[HSE06@PBE] Ga4PAsSb2 (space group Cm), (010) surface, 4.1 Å film: IP = 5.39 eV